Al2GaP3 [Cc, #9]; hybrid DFT (HSE06); theoretical Eg (direct) 2.61 eV
AgSbTe [Pnma], temperature: 300; DFT (r2SCAN) (remark: without scattering by electrons); lattice thermal conductivity along the most conductive direction at room temperature (BTE, r2SCAN) 1.78 W/mK; r2SCAN-BTE orientationally averaged lattice thermal conductivity at room temperature in the isotopically pure limit 1.45 W/mK; lattice contribution to the thermal conductivity along a at room temperature (Boltzmann transport, r2SCAN functional) 1.20 W/mK; b-axis κl at room temperature obtained by solving the BTE with the r²SCAN functional 1.78 W/mK; c-axis lattice thermal conductivity at room temperature from the Boltzmann transport equation with r2SCAN 1.34 W/mK
Bi8Se3 [R-3m]; r2SCAN+D4; photon-energy span of the hyperbolic band 0.00 eV; chroma √(a*² + b*²) 6; lightness index L* 81; a* (redness/greenness) 0.00; colour coordinate b* -6; solar-weighted absorptance of a planar surface 44 %
CuLuO3 [Pnma, #62]; r2SCAN+U+rVV10; theoretical Eg (direct) 0.62 eV
V4Li3O12 [P1, #1]; DFT (r2SCAN); bulk elastic modulus 72 GPa
Ag2MgSiSe4 [I-4]; Boltzmann equation in r2SCAN+rVV10; proportion of κL due to wave-like phonon tunnelling at room temperature (Boltzmann equation, r2SCAN) 35.08 %; κL anisotropy (max/min) at room temperature from the r²SCAN phonon BTE 1.08; smallest eigenvalue of the κL tensor at room temperature (r2SCAN-BTE) 0.42 W/mK; mean relative phonon linewidth at room temperature (BTE, r2SCAN) 6.65 %; r2SCAN BTE lattice thermal conductivity at room temperature, averaged over x, y and z 0.45 W/mK
W2TiSi6 [C222, #21]; DFT (r2SCAN); V/N 14 A^3/atom
Ta2Mg3O8 [I41/a, #88]; G0W0 from r2SCAN (with r2SCAN's spin-orbit coupling added); theoretical smallest direct gap from G0W0 with spin-orbit coupling 6.71 eV; smallest vertical gap minus band gap by single-shot GW including spin-orbit effects 0.02 eV